Simulation summary

| crystal | system | functional | remark | (+/-) level's depth below the conduction band minimum [eV] |
|---|---|---|---|---|
| fluorine incorporated in place of oxygen in an amorphous InGaZnO4 network quenched at 270 kelvin per picosecond | O site with Ga–O = 1.89 Å and Zn–O = 2.04, 2.04, 2.10 Å before defect formation | r²SCAN | a learned potential made the glass; not checked against measurements; one site in one model; may include the glass's own relaxation; in a larger cell the conduction band may take its electrons; includes a lasting rearrangement of the glass | -0.89 |